Calculated properties

Q: What does PBEsol on HSE06 geometries give for the (V(Ge) + Fᵢ) complex in diamond-cubic Ge (at the measured lattice, charge -2, spin 1/2, about C1 symmetry, nucleus: Ge with 4 Ge at 2.46 to 2.54 Å, 5.61 Å from the atom with the most spin) (remark: probably depends on the cell's size; sensitive to the k-mesh; the isotropic part lacks core polarization)?
A: The ⁷³Ge isotropic HF parameter a is -21.8 MHz and the anisotropic ⁷³Ge hyperfine coupling constant b (A∥ = a + 2b) is -2.47 MHz.

Task: estimate the HSE06 result for the point defect Feᵢ in zincblende Si₀.₅Ge₀.₅ (an ordered alloy, charge +1, spin 3/2, about C3v symmetry, nucleus: Ge with 4 Si at 2.40 to 2.47 Å and 1 Fe at 2.78 Å, 2.78 Å from the atom with the most spin, mean of 3 alike) (remark: the isotropic part lacks core polarization).
Answer: ⁷³Ge isotropic HF parameter a -3.48 MHz and anisotropic ⁷³Ge hyperfine coupling constant b (A∥ = a + 2b) -0.48 MHz

Task: estimate the r2SCAN on HSE06 geometries result for a vacancy of O in rutile GeO2 (P42/mnm) (charge +1, spin 1/2, about C2v symmetry, nucleus: Ge with 6 O at 1.87 to 1.95 Å, 3.41 Å from the atom with the most spin) (remark: this charge is never the stable one; the isotropic part lacks core polarization).
Answer: ⁷³Ge isotropic HF parameter a -38.5 MHz and anisotropic ⁷³Ge hyperfine coupling constant b (A∥ = a + 2b) -1.32 MHz

Q: What does HSE06 give for Ge on Si's site next to interstitial H in β-Si3N4 (P63/m) (charge 0, spin 1/2, about Cs symmetry, nucleus: Ge with 3 N at 1.85 to 1.88 Å, part of the defect and with the most spin) (remark: this charge is never the stable one; the isotropic part lacks core polarization)?
A: The ⁷³Ge isotropic HF parameter a is -552 MHz and the anisotropic ⁷³Ge hyperfine coupling constant b (A∥ = a + 2b) is -21.6 MHz.